First-principles data

| compound | system | functional | remark | energy of the pair of substitutional Ru and a vacancy on Cu sites above the most stable state of Ru there [eV] |
|---|---|---|---|---|
| interface diffusion of Ru along the Cu(111)‖3C-SiC(111) coincidence interface (Si-terminated 3C-SiC) | lattices matched 13:9 by surface cells, in-plane rotation 13.9°, SiC lattice strained to fit by -1.4% and -1.4% | RPBE | the same calculation in r2SCAN missed its lab check; an idealized interface; may depend on the cell's width | 0.86 |